DFT results

Calculations on Hg2AlGa3Se4 (space group Cm) with HSE06 (remark: doubtful: it includes the strain energy of another functional's geometry) yield a ΔH_mix relative to HgGa2Se2 (C2/m) and HgAl2Se2 (C2/m) of -4.886 meV per atom.